{"compound": "beta-Si3N4 (0001) surface", "space_group": "P6_3/m, hexagonal", "system": "4.4-Å-thick slab", "observed": "Si3N4 (amorphous): electron affinity 2.1 eV", "method": "HSE06@PBE", "electron affinity [eV]": 4.21}
{"compound": "orthorhombic Ta2O5 (010) surface", "space_group": "Pmmn, orthorhombic", "system": "19.5-Å-thick slab", "observed": "Ta2O5 (phase not stated): electron affinity 3.2 eV", "method": "HSE06@PBE", "electron affinity [eV]": 4.04}
{"compound": "rhombohedral GaInSSe", "space_group": "R3m, rhombohedral", "system": "two-dimensional structure, 1L", "method": "HSE03", "electron affinity [eV]": 4.21}
{"compound": "Ge2SSe", "system": "neutral Se monovacancy in a sheet, periodic cell with 32 atoms", "method": "PBE0@PBE", "electron affinity [eV]": 3.02}
{"compound": "monoclinic TiHfN2Cl2", "space_group": "P2_1/m, monoclinic", "system": "two-dimensional structure, 2-layer slab", "method": "rev-vdW-DF2", "electron affinity [eV]": 5.45}
{"compound": "tetragonal SrCaO4 (100) surface", "space_group": "I422, tetragonal", "system": "7.3-Å-thick slab", "method": "DFT (PBE)", "electron affinity [eV]": 1.34}
{"compound": "ScTeCl", "system": "two-dimensional structure, +1% in-plane biaxial strain", "method": "HSE06 hybrid DFT", "remark": "doubtful", "electron affinity [eV]": 3.21}
{"compound": "orthorhombic Al5P3As2 (100) surface", "space_group": "Imm2, orthorhombic", "system": "3.9-Å-thick slab", "method": "PBE+D3", "electron affinity [eV]": 3.89}